First-principles data

one adsorbed Pb atom on an Rh(110) substrate by GGA-PBEsol (remark: the same calculation in r2SCAN+rVV10 missed its lab check on metal adatoms) -> adatom binding energy relative to the free atom (negative = bound) -5.267 eV